First-principles data

An O atom (bonded to 3 In; 2.96 Å from the defect) at an O vacancy (charge 0; the missing O was bonded to 3 In; nearest metals In at 1.6 Å, In at 1.9 Å, In at 2.1 Å, In at 3.6 Å and In at 3.6 Å) in a-In-Zn-O (cation ratio In:Zn = 5:1) was studied in LAK on r2SCAN geometries (remark: such values missed their lab check; a learned potential made the glass), where its ¹⁷O QCC (C_Q) equals 5.23 MHz.
Within r2SCAN, an O atom (bonded to 1 In and 3 Zn at 1.95 to 2.21 Å) in amorphous multicomponent oxide with In, Ga and Zn cations in a mole ratio of 1:1:4 (defect-free, melt-quenched sample 6) (remark: such values missed their lab check; a learned potential made the glass) is found to have a ¹⁷O QCC (C_Q) of -1.90 MHz and an EFG asymmetry parameter η of 0.46.
Within HSE06 on r2SCAN geometries, an O atom (bonded to 1 In and 4 Zn; 3.26 Å from the defect) at an O vacancy (charge 0; the missing O was bonded to 1 In and 3 Zn; nearest metals In at 1.7 Å, Zn at 1.8 Å, Zn at 2.1 Å, Zn at 2.5 Å and In at 3.3 Å) in a-In-Zn-O (cation ratio In:Zn = 1:3) (remark: such values missed their lab check; a learned potential made the glass; it may ionize in a larger cell) is found to have a ¹⁷O QCC (C_Q) of 3.03 MHz.
An O atom (bonded to 1 In and 2 Ga; 2.90 Å from the defect) at an O vacancy holding two H (charge 0; as one H on metal and a hydroxyl; the missing O was bonded to 3 In; nearest metals In at 2.0 Å, In at 2.2 Å, In at 2.3 Å, Zn at 3.0 Å and In at 3.2 Å) in amorphous form of InGaZnO4 was studied in r2SCAN (remark: such values missed their lab check; a learned potential made the glass; includes a lasting rearrangement of the glass), where its ¹⁷O QCC (C_Q) equals 5.34 MHz and its EFG asymmetry parameter η equals 0.12.
An O atom (bonded to 2 Ga and 1 Zn at 1.82 to 1.99 Å) in a-Ga-Zn-O (cation ratio Ga:Zn = 5:1) (defect-free, melt-quenched sample 6) was studied in r2SCAN (remark: such values missed their lab check; a learned potential made the glass), where its ¹⁷O QCC (C_Q) equals 6.24 MHz and its EFG asymmetry parameter η equals 0.09.
Within HSE06 on r2SCAN geometries, an O atom (bonded to 2 Ga and 1 Zn; 2.86 Å from the defect) at an O vacancy (charge +2; the missing O was bonded to 2 Ga and 1 Zn; nearest metals Zn at 2.2 Å, Ga at 2.9 Å, Ga at 3.4 Å, Ga at 3.4 Å and Zn at 3.4 Å) in a-Ga-Zn-O (cation ratio Ga:Zn = 2:1) (remark: such values missed their lab check; a learned potential made the glass; includes a lasting rearrangement of the glass; the sign means little, as η is near 1) is found to have a ¹⁷O QCC (C_Q) of 4.04 MHz.
Within r2SCAN, an O atom (bonded to 2 In and 2 Zn at 1.98 to 2.19 Å) in amorphous In-Zn oxide (In:Zn = 1:1) (defect-free, quenched sample 6) (remark: such values missed their lab check; a learned potential made the glass) is found to have a ¹⁷O QCC (C_Q) of 2.73 MHz and an EFG asymmetry parameter η of 0.43.
An O atom (bonded to 2 Ga and 1 Zn at 1.83 to 1.92 Å) in a-Ga-Zn-O (cation ratio Ga:Zn = 1:1) (defect-free, melt-quenched sample 7) was studied in r2SCAN (remark: such values missed their lab check; a learned potential made the glass; the sign means little, as η is near 1), where its ¹⁷O QCC (C_Q) equals 4.22 MHz and its EFG asymmetry parameter η equals 0.97.